Computed values

We ran DFT-r2SCAN on a neutral Ge vacancy in wurtzite-stannite Cu2ZnGeS4 (Pmn21) (Ge-rich) and found that its unrelaxed formation energy is 3.86 eV.
We ran DFT-r2SCAN on a neutral C vacancy in Ti4SiC2 (Cmcm) (C-rich) and found that its unrelaxed formation energy is 2.85 eV and its change of net moment is 0.0 μB.
We ran DFT-r2SCAN on a neutral Si monovacancy (VSi) in Ti2GeSi (Amm2, No. 38) (silicon-rich environment) and found that its unrelaxed formation energy is 2.46 eV.
When a neutral Ti monovacancy (VTi) in Ti5CuSb3 (P63/mcm, No. 193) (Wyckoff site 6g, x = 0.27, y = 0, z = 0.25, titanium-rich environment) is calculated with DFT-r2SCAN, the unrelaxed formation energy is 1.81 eV and the change of net moment is 0.0 μB.
When a neutral O monovacancy (VO) in InGaO3 II (Wyckoff 4f, x = 1/3, y = 2/3, z = 0.09, oxygen-rich growth) is calculated with DFT-r2SCAN, the unrelaxed formation energy is 4.84 eV and the change of net moment is 0.0 μB.
When a neutral F vacancy in K2PbBe2F8 (R-3m) (site 18h at 0.16 0.84 0.57, F-rich) is calculated with DFT-r2SCAN, the unrelaxed formation energy is 6.72 eV and the change of net moment is 1 μB.
When a neutral La vacancy in CaLa2Cu2O6 (I4/mmm) (La-rich) is calculated with DFT-r2SCAN, the unrelaxed formation energy is 12.44 eV.
When a neutral Y monovacancy (VY) in YZn12 (I4/mmm, No. 139) (yttrium-rich environment) is calculated with DFT-r2SCAN, the unrelaxed formation energy is 3.93 eV.
When a neutral B monovacancy (VB) in r-BS (boron-rich environment) is calculated with r2SCAN+rVV10, the unrelaxed formation energy is 3.22 eV.
When a neutral Ga monovacancy (VGa) in Ba2Zn4GaSi3 (P-4m2, No. 115) (gallium-rich environment) is calculated with DFT-r2SCAN, the unrelaxed formation energy is 0.85 eV.
When a neutral S vacancy in MnS2 (Pnnm) (S-rich) is calculated with DFT-r2SCAN, the unrelaxed formation energy is 1.11 eV and the change of net moment is 1.9 μB.
When a neutral O monovacancy (VO) in Cu3WO6 (Pa-3, No. 205) (24d site (0.09, 0.72, 0.7), O-rich conditions) is calculated with DFT-r2SCAN, the unrelaxed formation energy is 3.69 eV and the change of net moment is 2 μB.
When a neutral S monovacancy (VS) in MgHg3S4 (P-43m, No. 215) (sulfur-rich environment) is calculated with r2SCAN+rVV10, the unrelaxed formation energy is 2.82 eV and the change of net moment is 0.0 μB.
When a neutral Zn monovacancy (VZn) in MgZnSe2 (P-4m2, No. 115) (zinc-rich environment) is calculated with r2SCAN+rVV10, the unrelaxed formation energy is 4.35 eV and the change of net moment is 2 μB.
When a neutral W vacancy in TaW (Fd-3m) (W-rich) is calculated with DFT-r2SCAN, the unrelaxed formation energy is 4.84 eV and the change of net moment is 0.0 μB.
We ran r2SCAN+rVV10 on a neutral Se monovacancy (VSe) in 3R-NbSe2 (R3m, No. 160) (lattice site 3a (0 0 0.42), μ_Se at the Se-rich limit) and found that its unrelaxed formation energy is 3.41 eV.